A Hf atom (in C12H15HfO; bonded to O and 10 C, and to O of the surface) of the adsorbed product of the step O-Hf(MeCp)2(OMe)* + H2O → O-Hf(MeCp)2(OH)* + MeOH (earlier: Hf(MeCp)2Me(OMe) binds at O-H and loses Me as CH4) on hydroxyl-covered monoclinic HfO2(-111) with OH densities of 2.3 nm⁻² (terminal) and 2.3 nm⁻² (bridging) (θ = 0.76 nm⁻²) was studied in r²SCAN ΔSCF on r²SCAN+rVV10 geometries (remark: its lab check passed, but had no case like this; the product may have lower forms; less sure for a transition metal in a compound), where its core-level Hf 4f7/2 binding-energy shift (relative to the substrate's own line) equals -0.03 eV, its initial-state part of the Hf 4f7/2 shift (relative to the substrate's own line) equals 0.11 eV and its final-state (screening) part of the Hf 4f7/2 shift (relative to the substrate's own line) equals -0.14 eV.